Computed values

ωB97X-D3(BJ) predicts that the product complex of the gas-phase reaction WCl5 + Si(OSiH3)3 → WCl4 + SiCl(OSiH3)3 (triplet; second reactant: a molecular model of an E′ centre, which is a threefold Si with an unpaired electron; surface modeled: silica) has a scissile W–Cl bond distance of 2.63 Å, a Mayer bond order (MBO) of the W–Cl bond cleaved during the reaction of 0.34, a Si–Cl distance (bond formed in the reaction) of 2.10 Å and a Si-Cl Mayer bond order (bond formed by the reaction) of 0.93.
ωB97X-D3(BJ) predicts that WBr4Cl + HCl → WBr3Cl2 + HBr (gas-phase protonolysis) has a new W–Cl bond length in the first product of 2.30 Å, a Mayer bond order of the new W-Cl bond in the first product of 1.12, a partial atomic charge (Hirshfeld) on W in product 1 of 0.44 e, a H-Br bond length in the second product (bond formed by the reaction) of 1.42 Å and a MBO of the newly formed H–Br bond in product 2 of 0.99.
ωB97X-D3(BJ) gives WO(CH3O)Cl3 + CH3OH → WO(CH3O)2Cl2 + HCl (gas-phase protonolysis) a r(W–Cl) of the reacting bond in the first reactant of 2.30 Å, a W-Cl Mayer BO (reacting bond, reactant 1) of 1.10, a Hirshfeld partial charge on the W atom of the first reactant of 0.73 e, a second reactant's reacting H–O bond length of 0.96 Å and a Mayer bond order (MBO) of the reactive H–O bond in the second reactant of 0.98.
ωB97X-D3(BJ) gives the activated complex in the gas-phase protolytic reaction WCl5 + CH3C(O)OH → W(CH3C(O)O)Cl4 + HCl (S = 1/2 pathway) a breaking W–Cl bond length of 2.72 Å, a bond order (Mayer) of the W–Cl bond undergoing cleavage of 0.35, a breaking H–O bond length of 4.04 Å, a bond order (Mayer) of the H–O bond undergoing cleavage of 0.00, a forming W–O bond length of 1.84 Å and a Mayer bond order of the forming W-O bond of 1.16.
ωB97X-D3(BJ) predicts that WCl3F2 + HF → WCl2F3 + HCl (gas-phase protonolysis) has a r(W–Cl) of the reacting bond in the first reactant of 2.22 Å, a W-Cl Mayer BO (reacting bond, reactant 1) of 1.25, a Hirshfeld partial charge on the W atom of the first reactant of 0.70 e, a second reactant's reacting H–F bond length of 0.93 Å and a Mayer bond order (MBO) of the reactive H–F bond in the second reactant of 0.97.
ωB97X-D3(BJ) predicts that the transition state of the gas-phase protolysis WOCl4 + PH3 → WO(PH2)Cl3 + HCl (singlet path) has a breaking W–Cl bond length of 2.78 Å, a bond order (Mayer) of the W–Cl bond undergoing cleavage of 0.44, a breaking H–P bond length of 1.69 Å, a bond order (Mayer) of the H–P bond undergoing cleavage of 0.46, a forming W–P bond length of 2.53 Å and a Mayer bond order of the forming W-P bond of 0.82.
ωB97X-D3(BJ) predicts that the association complex formed by WCl5 and Al(C2H5)3 in the gas phase before they exchange ligands to yield W(C2H5)Cl4 and Al(C2H5)2Cl (S = 1/2) has a scissile W–Cl bond distance of 2.38 Å, a Mayer bond order (MBO) of the W–Cl bond cleaved during the reaction of 0.80, a scissile Al–C bond distance of 1.98 Å, a Mayer bond order (MBO) of the Al–C bond cleaved during the reaction of 0.96, a W–C distance (bond formed in the reaction) of 3.68 Å and a W-C Mayer bond order (bond formed by the reaction) of 0.03.